Simulation summary

| crystal | symmetry | functional | c44 [GPa] | ν (Hill average) | longitudinal sound speed in the polycrystalline material [km/s] | S-wave velocity of the polycrystalline material [km/s] | Debye temperature from elastic constants [K] |
|---|---|---|---|---|---|---|---|
| Pb1 Sr4 Te5 | I4/mmm | PET-OMat-S (machine-learned potential) | 13.28 | 0.255 | 3.370 | 1.934 | 191.0 |